Compound  Space group  System  Theory  Remark  Result
corundum (alumina)  -  calcium dopant on an aluminum site adjacent to a nitrogen dopant on an oxygen site  hybrid DFT (HSE06)  Ca_Al–N_O(+5) may not be converged; N_O(+4) may not be converged  complex binding energy (Fermi level at the valence band maximum, positive means attraction) 1.98 eV
wurtzite-derived magnesium germanium nitride  -  nitrogen-on-germanium antisite defect, in the growth that favours it most  r²SCAN with HSE06 band edges  -  formation energy in the +1 charge state with the Fermi level at the valence band maximum 6.39 eV; formation energy in the 0 charge state with the Fermi level at the valence band maximum 8.22 eV; formation energy in the -1 charge state with the Fermi level at the valence band maximum 11.22 eV
SmRhSn  P-62m  dilute Mn solute  DFT (r2SCAN)  it replaces Sn; with a chemical potential of -1.19 eV for the replaced atom  enthalpy of solution from the pure element 0.07 eV
pyrite-type RhSe2  Pa-3  (110) surface, ending in half a plane of Se over RhSe and Se  DFT (r2SCAN)  -  E_vac − E_F 5.17 eV
Zr₆RuTe₂  P6̄2m  (0001) slab, terminated by Zr₃Ru over Zr₃Te₂ and, on the other side, terminated by Zr₃Te₂ over Zr₃Ru  DFT (r2SCAN)  -  averaged surface energy E_surf 1.57 J m⁻²; azimuthally averaged mean surface stress (tensile > 0) 0.9 N/m
2H-molybdenum sulfide selenide  P6₃mc  molybdenum vacancy, in the growth that favours it most  r²SCAN+rVV10 with HSE06 band edges  -  formation energy in the +2 charge state with the Fermi level at the valence band maximum 4.93 eV; formation energy in the +1 charge state with the Fermi level at the valence band maximum 4.22 eV; formation energy in the 0 charge state with the Fermi level at the valence band maximum 4.19 eV; formation energy in the -1 charge state with the Fermi level at the valence band maximum 4.61 eV; formation energy in the -2 charge state with the Fermi level at the valence band maximum 5.54 eV; formation energy in the -3 charge state with the Fermi level at the valence band maximum 6.81 eV
CsAu3Se2  P-3m1  (0001) surface, ending in half a plane of Cs over Se  r²SCAN+rVV10  -  E_surf 0.27 J m⁻²
La3Nb0.7Sb0.3O7  Cmcm  random alloy  hybrid DFT (HSE06)  The cell didn't keep the structure that is given, since the atoms of one kind of site moved 0.17 Å together, so its values are those of a distorted form  band gap to the lowest conduction band at (0.5, 0.5, 0) on the Brillouin zone boundary 4.58 eV; energy of the lowest conduction band near the k-point (0.67, 0, 0) above the valence-band top 4.65 eV; energy of the lowest conduction band near the k-point (0, 0.29, 0) above the valence-band top 4.70 eV
Co₅Ni  P6̄2m  (0001) slab, terminated by 3 Co over Co₂Ni  DFT (r2SCAN)  -  E_vac − E_F 4.97 eV
NaVSe2  R-3m  (11-26) surface, ending in Se over NaV  DFT (r2SCAN)  -  E_vac − E_F 4.34 eV
Sc3Ir4Al  Pmmm  (011) surface, ending in half a plane of IrAl over ScIr  DFT (r2SCAN)  -  E_vac − E_F 3.92 eV
hexagonal lanthanum oxide  -  aluminum dopant on a lanthanum site adjacent to a lanthanum vacancy  hybrid DFT (HSE06)  the host may rearrange around Al_La–v_La(0); Al_La–v_La can rearrange into a lower defect; shallow levels aren't counted  most positive stable charge state 0 e
antiperovskite Ca₃BiN  Pm3̄m  oxygen dopant on a nitrogen site, in the growth that favours it most  r²SCAN with HSE06 band edges  -  formation energy in the +1 charge state with the Fermi level at the valence band maximum -1.05 eV; formation energy in the 0 charge state with the Fermi level at the valence band maximum -0.01 eV
WGe₂ (tungsten digermanide)  I4/mmm  (101) slab, terminated by Ge over W  DFT (r2SCAN)  -  azimuthally averaged tensile surface stress 2.7 N/m
beta-GaAlO₃  -  nitrogen dopant on an oxygen site, site 4i at 0.5 0 0.24  hybrid DFT (HSE06)  -  zero-phonon energy for hole capture at a centre of charge -1 3.05 eV; Franck–Condon shift for hole capture at charge -1 1.16 eV; average phonon energy ⟨ħω⟩ for hole trapping at a defect of charge -1 70 meV; lower bound on the electron–phonon coupling strength (Huang–Rhys S) for hole capture at defect charge -1 16.5; classical barrier for nonradiative hole capture in charge state -1 0.77 eV; peak emission energy E_em for hole capture at charge -1 (if radiative) 1.89 eV
NiMo₀.₃₇₅W₀.₆₂₅O₄  P2/c  random alloy  r²SCAN+U  -  avg. NN spacing (W–O) 1.94 angstrom; avg. NN spacing (Mo–O) 1.94 angstrom
LaNi₃  R3̄m  (101̄1) slab, terminated by La over Ni and, on the other side, terminated by Ni over La  DFT (r2SCAN)  -  averaged surface energy E_surf 1.45 J m⁻²; azimuthally averaged mean surface stress (tensile > 0) 3.1 N/m
Sr₂Mn(PO₄)(P₂O₇)  P2₁/c  (001) slab, terminated by a half-occupied layer of O over a half-occupied layer of O and P, from the bulk band edges  hybrid DFT (HSE06)  -  E_vac − E_CBM 5.90 eV
Li₂Pt(IO₃)₆  P3  -  DFT (r2SCAN)  -  theoretical lowest direct energy gap with spin–orbit effects 2.36 eV
CdZnS2  Pna21  S on Cd's site  hybrid DFT (HSE06)  -  ε(+1/+2) − E_v 0.10 eV; E_c − ε(+1/+2) 2.58 eV; ε(0/+1) − E_v 0.74 eV; E_c − ε(0/+1) 1.95 eV; ε(−1/0) − E_v 1.75 eV; E_c − ε(−1/0) 0.93 eV
Sr0.35Ba0.65WO4  I41/a  random alloy  DFT (r2SCAN)  -  formation energy -2.87 eV per atom
Sn₀.₂₅₆Mo₀.₇₄₄S₂  R3m  random alloy  r²SCAN+rVV10  The semilocal gap was 0.12 eV narrower at other k-points than at the end members' valleys, so the gap is too wide by about that  V/N 19.4 Å³/atom
ordered W₀.₅Mo₀.₅S₂  Amm2  -  hybrid DFT (HSE06)  -  theoretical electronic band gap of a single layer 2.21 eV
Cr₂SnTeO₈  Cmmm  (100) slab, terminated by 2 O over Cr₂SnTeO₄, from the bulk band edges  hybrid DFT (HSE06)  -  E_vac − E_CBM 4.45 eV